HSE06 on r2SCAN geometries run on a-InGaZnO4 model prepared by cooling at 3 K/ps, O atom (bonded to 2 In, 1 Ga and 1 Zn; 2.70 Å from the defect) at an O vacancy holding one H (charge -1; as H on metal; the missing O was bonded to 2 Ga and 1 Zn; nearest metals Zn at 1.4 Å, Ga at 1.4 Å, Ga at 2.0 Å, Zn at 3.4 Å and Zn at 3.7 Å) (remark: such values missed their lab check; a learned potential made the glass; it may ionize in a larger cell; metals trap two of the electrons, and in HSE06 such forms are almost never as stable as charge +1) finished: C_Q(¹⁷O) = 2.66 MHz